First-principles data

Crystal, Case, Method, Remark, "Standard deviation of the whole ESR pattern from In, Ga and H hyperfine splittings [mT]", "Standard deviation of the whole ESR pattern from In, Ga and H hyperfine splittings (without the nucleus that adds most) [mT]", Participation ratio of the spin (as a share of a cell of about 180 atoms)
amorphous oxide of In and Ga in the atomic ratio 1:1, "O vacancy holding one H (charge 0; as H on metal; the missing O was bonded to 2 In and 1 Ga; nearest metals Ga at 1.8 Å, In at 2.3 Å, In at 2.6 Å, In at 3.7 Å and In at 3.7 Å)", HSE06 on r²SCAN geometries, not checked against measurements; a learned potential made the glass; it may ionize in a larger cell; this form is never the stable one in HSE06, 803.3, 19.9, 0.022